Computed values

- Os2Al3 in I4/mmm, Al excess of 0.2 at.%: r2SCAN + transition-state theory with r2SCAN vibrations (remark: this method missed its lab check on diffusion in compounds; a lower path may exist; uses lower magnetic states in which it wasn't relaxed) Arrhenius activation energy of the c-axis mass-transport diffusion coefficient of Al (not the tracer coefficient) at 300 °C 3.71 eV, log10 of the mass-transport (non-tracer) diffusion coefficient of Al along the c axis in cm²/s at 100 °C -55.2, log10 of the mass-transport (non-tracer) diffusion coefficient of Al along the c axis in cm²/s at 300 °C -37.7, log10 of the mass-transport (non-tracer) diffusion coefficient of Al along the c axis in cm²/s at 400 °C -32.9, D0,c(Al), net-transport diffusivity, not tracer 8e-06 cm²/s, Va of D_Al parallel to the c-axis (net-transport diffusivity, not tracer) 0.77 atomic volumes
- gaseous Sn(OH)(acac), name: (acetylacetonato)(hydroxo)tin: PBE0-D3(BJ)//ωB97X-D3(BJ) (remark: not checked against measurements) vertical IP 8.77 eV, adiabatic ionization energy (AIE) 8.10 eV, vertical first electron affinity 0.24 eV, EA (adiabatic) 0.63 eV, vertical electron detachment energy of the anion 1.04 eV
- Mo(CO)6 on am-SiO2 with a surface Si-CH3 concentration of 4.1×10¹⁴ cm⁻², molecular adsorption, coverage 0.69 nm⁻²: RPA+rSE@PBEsol//r2SCAN+rVV10 (remark: not checked against measurements; one small patch, and a learned potential made the glass) Ead (negative values indicate attraction to the surface) -0.53 eV
- fluorinated (0001)-oriented alpha-phase Al2O3, fluorine areal density 15.3×10¹⁴ cm⁻², ligand transfer F* + Ga(CH3)3 → CH3* + GaF(CH3)2, which hands CH3 to a top Al atom (originally bonded to 3 O and 3 F), A = 1.37 nm² per surface cell: r2SCAN+rVV10 ZPE correction to the activation energy from the adsorbed state -0.01 eV, ZPE correction to the transition-state energy (vs. separated reactants) 0.00 eV, ΔZPE_ads (before reaction) 0.01 eV
- gas-phase dissociation PhCOOH⁻ → Ph + HOCO⁻, parent molecule: benzoic acid: ωB97M-V//ωB97X-D3(BJ) (remark: not checked against measurements) energy change on dissociation at 0 K 3.29 eV
- HfO2 in Pca21, In migration by the interstitial mechanism, path: the lowest for long-range travel along one line, charge +3: DFT-r2SCAN (remark: depends on the cell's size; not checked against measurements) migration energy 2.40 eV, activation volume for migration (positive when the barrier increases with pressure) 1.0 Å^3, slope of migration energy vs. tensile biaxial strain in the (001) plane -8 meV/%, strain coefficient of the migration energy under uniaxial tension along [100] -32 meV/%
- Σ59 (553) symmetric [1-10] tilt boundary in fcc rhodium: DFT-PBEsol (remark: the same calculation in r2SCAN missed its lab check) grain boundary formation energy 1.434 J/m^2
- monoclinic Ga2O3, vacant gallium site, charge -2, spin 1/2, on the Ga site with 4 O at a mean 1.84 Å, about Cs symmetry, nucleus: Ga with 4 O at 1.83 to 1.87 Å, 4.29 Å from the atom with the most spin: PBEsol on HSE06 geometries (remark: the state is in doubt; the isotropic part lacks core polarization) A_iso(⁶⁹Ga) -7.41 MHz, ⁶⁹Ga anisotropic hyperfine parameter b (A∥ = a + 2b) 0.45 MHz
- reaction Mo(Cp)* + O* → Mo* + cyclo[CH(O)CHCHCHCH]* on Mo(321): r2SCAN+rVV10//rev-vdW-DF2 (remark: the same calculation in rev-vdW-DF2 missed its lab check; only an estimate, as no saddle converged) activation energy Ea (reference: reactants adsorbed separately) 2.61 eV
- W(110) (clean surface), ordered monolayer of the carboxylic acid C12H24O3 (R-COOH → RCOO* + ½ H2, R = 11-hydroxyundecyl): BEEF-vdW on rev-vdW-DF2 geometries (remark: not checked against measurements; a small difference, which magnifies errors) reaction energy ΔEr per molecule inserted into the monolayer (from 4.04 to 4.72 molecules/nm², negative if downhill) -4.4 eV
- InGaZnO4 in P2/m, Al on Ga's site next to interstitial O, Ga and Zn ordered in rows, charge +1, spin 1/2, about Cs symmetry, nucleus: In with 6 O at 2.09 to 2.27 Å, 3.01 Å from the atom with the most spin, mean of 2 alike: DFT-HSE06 (remark: the isotropic part lacks core polarization) smallest-magnitude principal component of the indium-115 hyperfine interaction -57.7 MHz, A(¹¹⁵In) principal value (second largest in magnitude) -75.3 MHz, A(¹¹⁵In) principal value (largest in magnitude) -77.5 MHz
- amorphous phase of In-Ga-Zn-O with 3:2:1 cation stoichiometry, O atom (bonded to 3 In and 1 Zn at 2.01 to 2.20 Å), defect-free quenched configuration #1: DFT-r2SCAN (remark: such values missed their lab check; a learned potential made the glass) ¹⁷O C_Q 3.04 MHz, ηQ 0.17
- one additional O atom incorporated in an amorphous Ti35Si22N43 matrix, mean of per-cell values, not corrected for tunneling: RPBE + harmonic transition-state theory on rescaled r2SCAN geometries and vibrations (remark: not checked against measurements; mostly host atoms move at a saddle, so the prefactor is poor; a site's energy may be too low, if the glass itself settled; a most stable site has a host atom moved to another place, and a lower one may have been missed; for H in metallic glasses such barriers are mostly above the measured ones; a learned potential made the glass; may be off by several orders of magnitude) log₁₀(D/m² s⁻¹) at 25 °C -40.4, log₁₀(D/m² s⁻¹) at 100 °C -33.6, log₁₀(D/m² s⁻¹) at 400 °C -21.5
- antipolar orthorhombic (Pbca) ZrO2 with Ca on 3.12% of the cation sites and compensating vacancies on 1.56% of the O sites, clamped to the polar phase's (111) plane at 0% biaxial strain, in its own lowest orientation, one quasi-random Zr31CaO63 cell: DFT-PBEsol (remark: not checked against measurements) calculated energy gap (counting any defect levels) 3.63 eV
- In2O3:Nb (Ia-3, 6.25% of In sites, [Nb] = 1.9×10²¹ cm⁻³), periodic neutral impurity centers of point group 2, first coordination shell of 6 O, pristine r2SCAN lattice vectors, non-SOC calculation: LAK on r2SCAN geometries (remark: the same calculation in HSE06 missed its lab check; another form is close in energy, and other methods may prefer it) calculated electron-induced band gap change in the pristine host (jellium model, equal carrier density) -0.014 eV, shift of the absorption edge to higher energy in the dopant-free host with the same number of extra electrons in jellium 1.671 eV, m*e,opt of the undoped host at matched carrier density with jellium compensation 0.462 m_e, unscreened ħω_p (undoped host, same electron count, jellium background) 2.39 eV
- zinc-blende CdS in F-43m, As on S's site: DFT-r2SCAN (remark: the spin is unsure) unpaired electron number in the q = +3 state 0.0, unpaired electron number in the q = +2 state 1, unpaired electron number in the q = 0 state 1, unpaired electron number in the q = -1 state 0.0, As local moment for q = +2 (PAW sphere) 0.27 Bohr magnetons
- gas-phase dissociative ionization e⁻ + Te(OH)(OiPr) → Te(OiPr) + OH⁺ + 2 e⁻: ωB97M-V//ωB97X-D3(BJ) (remark: not checked against measurements) thermochemical reaction threshold ΔE(0 K) 15.80 eV
- gas-phase reaction RuF → Ru + F: a collision-limit estimate on ωB97M-V//PBE0-D3(BJ) (remark: not checked against measurements; unsure, as CCSD(T) disagrees; spin-orbit coupling is treated only roughly) log10(k∞,max/s⁻¹) at 200 °C -31.8, log10(k∞,max/s⁻¹) at 300 °C -23.5, log10(k∞,max/s⁻¹) at 400 °C -17.7
- the reaction HCN* → CH* + N* on Co/Si-terminated CoSi2(110): r2SCAN+rVV10//rev-vdW-DF2 (remark: the same calculation in rev-vdW-DF2 missed its lab check) intrinsic activation energy of the surface step, from the adsorbed reactant 1.11 eV, apparent activation energy relative to the gas-phase reactant -0.64 eV
- SiCl3CH3(a) → CH3(a) + SiCl3(a), NiSi(111), Ni/Si termination: r2SCAN+rVV10//rev-vdW-DF2 (remark: the same calculation in rev-vdW-DF2 missed its lab check; only an estimate, as no saddle converged) intrinsic activation energy of the surface step, from the adsorbed reactant 1.13 eV, apparent activation energy relative to the gas-phase reactant 0.66 eV
- amorphous gallium-zinc oxide (5:1 Ga:Zn), O atom (bonded to 3 Ga; to 4 Ga without the defect; 3.98 Å from the defect) at interstitial H (charge -1; as a hydroxyl; nearest metals Ga at 2.3 Å, Ga at 2.4 Å, Ga at 2.4 Å, Ga at 2.9 Å and Ga at 3.0 Å): DFT-r2SCAN (remark: such values missed their lab check; a learned potential made the glass; metals trap two of the electrons, and in HSE06 such forms are almost never as stable as charge +1) ¹⁷O C_Q 6.01 MHz, ηQ 0.42
- TaN in P-62m, migration of the hydrogen interstitial, H adjacent to 1 N at the highest saddle of the three-dimensional diffusion path, with host N shifted out of lattice positions: DFT-r2SCAN (remark: rough, from a coarse k-mesh) relaxation volume 4.8 Å^3
- wurtzite Al0.75Sc0.25N with Ga on 33.3% of the cation sites, stress-free, one quasi-random Al20Ga16Sc12N48 cell, lowest unconstrained path found for polarization reversal in 48 formula units: DFT (LDA) (remark: not checked against measurements) activation barrier for ferroelectric switching 82.6 meV per formula unit
- oxygen vacancy near the interface of silicon (001) with Si4O5N2, 4.7 Å into the amorphous Si4O5N2 from interface 1, total charge 0, reaction: among the atoms of Si-Si + H2O, a step that breaks O-H and forms Si-H: r2SCAN+rVV10 + transition-state theory with a kT/h prefactor (remark: one path at one site in one model; a more direct path may be much lower; may include a change elsewhere in the stack; not checked against measurements) lg(kf/s⁻¹), ZPE-corrected, at 125 °C 10.9, lg(kf/s⁻¹), ZPE-corrected, at 400 °C 12.0, log10 kr (s⁻¹, ZPE-corrected, T = 125 °C) -31.6, log10 kr (s⁻¹, ZPE-corrected, T = 400 °C) -13.2
- clean Si0.25Ge0.75(001)-2×1, band of the bend of SiH bonded to two Cl and Si (the higher in wavenumber of 2 such; one mode per cell) at the reacting site after the step SiH2Cl2(g) → SiHCl2* + H* (at the two atoms of one dimer (bare Si and bare Si)), A_cell = 2.5 nm²: DFT-PBEsol (remark: not checked against measurements; the product may have lower forms; rough, from few k-points) integrated IR absorption intensity per cell, summed over both in-plane polarisations 52 km/mol
- F atom transfer from adsorbed CF3C(O)CC(CF3)O to the Al-terminated θ-CuAl2(001) surface, leaving CF2C(O)CC(CF3)O*: harmonic transition-state theory on rev-vdW-DF2 (remark: this method missed its lab check on barriers) log10 k_fwd (s⁻¹) at 200 °C 12.0, log10 k_fwd (s⁻¹) at 300 °C 12.1, log10 k_fwd (s⁻¹) at 400 °C 12.1, lg(k_rev/s⁻¹) at 300 °C, site-normalised, unit coverages -2.7
- Al(C2H5)3I* -> Al(C2H5)3* + I* on γ-TiAl(110) with Al termination: r2SCAN+rVV10//rev-vdW-DF2 (remark: the same calculation in rev-vdW-DF2 missed its lab check; only an estimate, as no saddle converged; the slab's lower magnetic state isn't used; further bonds break past the saddle) intrinsic activation energy of the surface step, from the adsorbed reactant 0.41 eV
- zinc-blende GaAs, carbon incorporated on the arsenic sublattice, defects of charge -1 at 1 × 10²⁰ cm⁻³, no scattering by free electrons or holes: HSE06 (partly with r2SCAN force constants) + T-matrix and Boltzmann transport (remark: the same calculation in r2SCAN missed its lab check on dopants that give free carriers; the defect's scattering is probably a little low) mean defect-induced phonon scattering rate at 0.5 THz 0.011 ns⁻¹, mean defect-induced phonon scattering rate at 1 THz 0.21 ns⁻¹, mean defect-induced phonon scattering rate at 1.5 THz 1.6 ns⁻¹, mean defect-induced phonon scattering rate at 2 THz 12 ns⁻¹, mean defect-induced phonon scattering rate at 3 THz 76 ns⁻¹, mean defect-induced phonon scattering rate at 4 THz 95 ns⁻¹
- wurtzite ZnO containing 16.7 at.% magnesium relative to total cations, (0001) film, 0% biaxial strain, one Zn40Mg8O48 SQS: DFT-PBEsol (remark: not checked against measurements) longitudinal wave velocity along the c axis at constant electric displacement 6.52 km/s
- amorphous In-Ga-Zn oxide (In:Ga:Zn = 1:1:4), O atom (bonded to 1 In and 3 Zn; 2.95 Å from the defect) at an O vacancy (charge 0; the missing O was bonded to 4 Zn; nearest metals Zn at 1.7 Å, Zn at 1.9 Å, Zn at 1.9 Å, Zn at 3.0 Å and In at 3.4 Å): DFT-r2SCAN (remark: such values missed their lab check; a learned potential made the glass) ¹⁷O C_Q 1.56 MHz, ηQ 0.79
- a-Si3N4 with 4.3 NH2/nm² and 4.3 NH/nm², reaction N-H* + IMe → N* and (IMe·H)* (IMe = 1,3-dimethylimidazol-2-ylidene), cell footprint 1.16 nm², gas pressure set to 10 Pa: transition-state theory on r2SCAN+rVV10 (remark: this method missed its lab check on sticking probabilities; its edge-sharing tetrahedra may be unusually reactive; one patch of a glass that a learned potential made; the product can fall back, so it assumes a further step that takes 1 s; the slab has a lower form) common logarithm of the net per-site reaction rate in s⁻¹ at 150 °C, competition from other reactions ignored -7.9, common logarithm of the net per-site reaction rate in s⁻¹ at 250 °C, competition from other reactions ignored -9.0, common logarithm of the net per-site reaction rate in s⁻¹ at 350 °C, competition from other reactions ignored -9.7, common logarithm of the net per-site reaction rate in s⁻¹ at 450 °C, competition from other reactions ignored -10.3
- hydroxylated wz-ZnO(0001) (5.6 μ-OH nm⁻²), O atom (in ClMoO2; bonded to Mo, and to Zn of the surface) of the adsorbed product of the step O-H* + MoO2Cl2 → O-MoO2Cl* + HCl, adsorbate coverage of 0.92 per nm²: PBEsol ΔSCF on r2SCAN+rVV10 geometries (remark: its lab check passed, but had no case like this; the slab has an unscreened polarization field; the slab's own field lowers the top's lines by roughly 0.2 eV against the substrate's; the product may have lower forms; less sure, as electrons probably drifted into a level that the hole pulls down) O 1s BE (vs. E_vac of the adsorbate-free surface, one-point calibration to experiment) 533.72 eV, O 1s binding energy shift relative to the substrate peak 0.19 eV